DFT results

1. FeScAlCrTe6 in P21: r2SCAN+rVV10 density 5.23 g/cm³, energy relative to competing phases 41 meV/atom, crystal binding energy relative to isolated atoms 3.76 eV per atom
2. Cu5FeRh6O13 in Pmn21: r2SCAN+U formation energy -0.95 eV per atom